Calculated properties

According to r²SCAN, the (10-10) surface of YMgTl (space group P-62m) (ending in Mg over YMgTl) has a work function of 3.41 eV.